Calculated properties

* BaSrB₂F₁₀ (Imm2, No. 44): HSE06 calculated E_gap 9.12 eV
* Sc3RhAl3Si2 (P-62m), (10-10) surface, 11.4 Å film: r2SCAN+rVV10 calculated E_gap 0.00 eV
* YPt₂GaGe (P4/nmm, No. 129): HISS calculated E_gap 0.00 eV
* YScSe₂ (R3m, No. 160), (112̄0) facet, 3.8 Å thin film: HSE06 calculated E_gap 0.00 eV
* BaCaPb (P4/nmm, No. 129), (101) facet, 17.8 Å thin film: HISS (remark: doubtful: the gap is so narrow that the bands may be crossed or inverted) calculated E_gap 0.05 eV
* CaIr2Sn2 (P4/nmm): HSE06 calculated E_gap 0.00 eV
* WSnS₂Te₂ (Cm, No. 8): r2SCAN+rVV10 calculated E_gap 0.00 eV
* KNaBeGeCl₆ (R3, No. 146): GW (G0W0@PBE) calculated E_gap 6.23 eV
* Sr₃SeTe₂ (Immm, No. 71), (001) facet, 6.9 Å thin film: GGA-PBEsol calculated E_gap 1.05 eV
* ZrRuAl (Cmcm, No. 63): GGA-PBEsol calculated E_gap 0.00 eV
* Y3Ag2Al (P4/mmm), (110) surface, 7.5 Å film: r²SCAN calculated E_gap 0.00 eV
* CaNbB₄, (112̄0) slab, thickness of about 8 Å, with substitution of the outermost Ca by Ba: HSE06 calculated E_gap 0.00 eV
* Mg₂LaAu₄Zn (R3̄m, No. 166): HSEsol calculated E_gap 0.00 eV
* K₂CdGeO₄ (I4̄, No. 82), (100) facet, 11.8 Å thin film: GGA-PBEsol calculated E_gap 2.10 eV
* Ta₃Nb₄Mn (P4/mmm, No. 123): r2SCAN+rVV10 calculated E_gap 0.00 eV
* CdI2-type vanadium(II) bromide (P3̄m1, No. 164), 2D form, layer count 1: GW (G0W0@r2SCAN) (remark: not the ground state) calculated E_gap 4.70 eV